Task: estimate the r²SCAN result for ZnAl3 (C2/m).
Answer: density of states within about 0.2 eV of the Fermi level 0.339 states/eV per atom, mean Fermi velocity 12.84 10⁵ m/s, Drude plasma energy (mean over directions) 11.04 eV and resistivity times mean free path, ρλ (mean over directions) 6.108 10⁻¹⁶ Ω m²

Q: What does SCAN+rVV10 give for InGa4AsN3Sb (Cm) (remark: doubtful: it includes the strain energy of another functional's geometry)?
A: The energy of mixing from InGa4As4Sb and InGa4N4Sb in the Cm structure is 102.4 meV/atom.

Q: What does HISS give for Cs2MoBr5 (P4/mmm) (remark: not the ground state)?
A: The computed band gap is 2.44 eV.

Task: estimate the LDA result for IrPd (R-3m).
Answer: resistivity times mean free path, ρλ (in the basal plane) 4.664 10⁻¹⁶ Ω m² and resistivity times mean free path, ρλ (along c) 4.180 10⁻¹⁶ Ω m²

Q: What does BEEF-vdW give for CdZr2Al (P4/mmm)?
A: The energy of formation is -0.30 eV/atom.

Q: What does r²SCAN give for zinc-blende BeTe ((111) in-plane biaxial strain of +0.5%)?
A: The volume is 22.9 Å³/atom.

Q: What does PET-OMat-S+D3(BJ) (machine-learned potential) give for GaS (R-3m) (shear strain of +2.25% between the [11-20] and [0001] directions)?
A: The lowest optical phonon at the zone centre (negative if imaginary) is 65.04 cm⁻¹.

Task: estimate the HSE result for titanite-type CaGe2O5 (C2/c) (-2% uniaxial strain along [010]).
Answer: computed smallest direct gap 4.769 eV

Task: estimate the GGA-PBEsol result for Ge7C (Pmm2) (remark: without LO-TO splitting).
Answer: top optical phonon 585 cm-1

Task: estimate the GGA-PBEsol result for Ge4S2SeTe (Cm).
Answer: density 5.317 g/cm³, mean distance to the nearest neighbour 2.562 Å, lattice constant a 13.53 Å, lattice constant b 3.914 Å, lattice constant c 6.692 Å and β of the conventional cell 98.34 °

Task: estimate the HSE result for Au3PSe4 (Pmn21) (remark: without LO-TO splitting).
Answer: top optical phonon 426 cm-1

Task: estimate the LDA result for V3Mo2Ru (P4/mmm).
Answer: computed band gap 0.00 eV